{"formula": "Ac2O2Te", "sg": "I4/mmm", "xc": "DFT-r2SCAN", "bulk modulus B [GPa]": 65}
{"formula": "KMg4SbTe3", "sg": "P-3m1", "xc": "DFT-HSE06", "calculated band gap [eV]": 1.76}
{"formula": "CsTaWN4", "sg": "P31m", "case": "(0001) surface", "xc": "r2SCAN+rVV10", "remark": "may be polar", "γ_surf [J m⁻²]": 0.46}
{"formula": "Mg6Zn11As2Te14", "sg": "Fmm2", "xc": "DFT-r2SCAN", "volume per atom [Å3/atom]": 29.1}
{"formula": "Pb2Sc5Zr2N6", "sg": "P63/mmc", "xc": "r2SCAN+rVV10", "volumetric mass density [g/cm3]": 7.02, "energy above the convex hull of competing phases [meV/atom]": 63, "E_coh per atom [eV per atom]": 6.33, "DOS at the Fermi level [per eV per atom]": 0.24}
{"formula": "Ca7Y8Mn8GeNb8O48", "sg": "P1", "case": "neutral Nb vacancy", "xc": "DFT-r2SCAN", "net moment change per monovacancy (ΔM_vac) [Bohr magnetons]": 1}
{"formula": "ThTeS", "sg": "P4/nmm", "xc": "DFT-r2SCAN", "volumetric mass density [g/cm3]": 7.94, "energy above the convex hull of competing phases [meV/atom]": 7, "E_coh per atom [eV per atom]": 5.67}
{"formula": "RuIr", "sg": "P4/nmm", "xc": "DFT-r2SCAN", "modulus of elasticity in shear [GPa]": 237, "elastic modulus (E) [GPa]": 582}
{"formula": "ScHf2N", "sg": "P3m1", "xc": "a learned potential, on a structure that the potential relaxed and DFT didn't", "V_MLIP (MLIP-relaxed geometry, not DFT-relaxed) [Å3/atom]": 16.95, "ΔEf with both energy and relaxation from an ML potential instead of DFT [eV per atom]": -1.040, "energy relative to competing phases from a machine-learning potential, on a geometry optimized with the potential but not with DFT [meV/atom]": 34}
{"formula": "Ti3Cu4Sn4", "sg": "P-42m", "xc": "DFT-r2SCAN", "calculated band gap [eV]": 0.11}
{"formula": "CuThNS", "sg": "R-3m", "xc": "DFT-r2SCAN", "volumetric mass density [g/cm3]": 8.21, "energy above the convex hull of competing phases [meV/atom]": 38, "E_coh per atom [eV per atom]": 5.89}
{"formula": "Zn5AlV5O17(CO4)", "sg": "P1", "xc": "r2SCANh", "calculated smallest direct gap [eV]": 2.58, "volumetric mass density [g/cm3]": 4.24, "energy above the convex hull of competing phases [meV/atom]": 89}
{"formula": "Li2SrAl2O2N2", "sg": "P42/m", "xc": "an estimate of Ce³⁺'s light (r2SCAN+U ΔSCF and a learned potential's force constants)", "estimated Stokes shift of the Ce³⁺ emission [eV]": 0.11, "predicted full width at half maximum of each of the two Ce³⁺ emission sub-bands at 300 K [meV]": 139}
{"formula": "Hf3ZrO", "sg": "Cm", "xc": "DFT-r2SCAN", "bulk modulus B [GPa]": 139}
{"formula": "Be2Zn3Al5As5Te5", "sg": "P2221", "xc": "DFT-r2SCAN", "heat of formation [eV per atom]": -0.55}
{"formula": "YAl4N5", "sg": "R3m", "xc": "DFT-r2SCAN", "volume per atom [Å3/atom]": 11.5}
{"formula": "KNaGa2O4", "sg": "C2221", "xc": "DFT-HSE06", "total magnetic moment per atom [μB/atom]": 0.00}
{"formula": "(112) Ba3AlHO4 surface", "sg": "I4/mcm", "case": "atoms: as cut", "xc": "r2SCAN+rVV10", "ionization potential (semilocal DFT) [eV]": 2.49, "electron affinity Eea calculated with a semilocal XC functional [eV]": -1.66}
{"formula": "(201) (NH4)3MgZn4Ga2F15 surface", "sg": "C2", "xc": "DFT-r2SCAN", "γ_surf [J m⁻²]": 0.39}
{"formula": "NaLa(O2)2", "sg": "I41/amd", "xc": "DFT-HSE06", "calculated band gap [eV]": 5.10}
{"formula": "K5ErMo4O16", "sg": "C2/c", "case": "neutral O vacancy, oxygen-rich environment", "xc": "DFT-r2SCAN", "formation enthalpy [eV]": 4.69}
{"formula": "AgFeO3", "sg": "Pnma", "xc": "r2SCAN+U", "heat of formation [eV per atom]": -0.88}
{"formula": "Hf2ReIr", "sg": "P4/mmm", "case": "(100) surface", "xc": "DFT-r2SCAN", "γ_surf [J m⁻²]": 2.69}
{"formula": "delafossite copper indium oxide", "sg": "R-3m", "xc": "DD-r2SCANH with spin-orbit coupling", "calculated band gap [eV]": 2.23}